Simulation summary

Task: estimate the r2SCAN-D4//ωB97X-D3(BJ) result for the gas-phase dissociative electron attachment e⁻ + NHiPr → NiPr + H⁻ (parent molecule: isopropylaminyl radical) (remark: not checked against measurements).
Answer: thermochemical threshold energy at 0 K 2.89 eV

Task: estimate the ωB97M-V//ωB97X-D3(BJ) result for the gas-phase ion-pair formation e⁻ + Ta(NtBu)(OH) → Ta(NtBu)⁺ + OH⁻ + e⁻ (remark: not checked against measurements; spin-contaminated; a ground state's spin is unsure).
Answer: thermochemical threshold energy at 0 K 10.30 eV

Q: What does ωB97M-V//ωB97X-D3(BJ) give for the gas-phase dissociative ionization e⁻ + HfCl3(OCH2CF3) → HfCl3⁺ + OCH2CF3 + 2 e⁻ (remark: not checked against measurements)?
A: The thermochemical threshold energy at 0 K is 13.15 eV.

Q: What does B2GP-PLYP-D3(BJ)//ωB97X-D3(BJ) give for the gas-phase dissociative ionization e⁻ + RuF2Cl → RuF2⁺ + Cl + 2 e⁻ (remark: not checked against measurements)?
A: The thermochemical threshold energy at 0 K is 12.78 eV.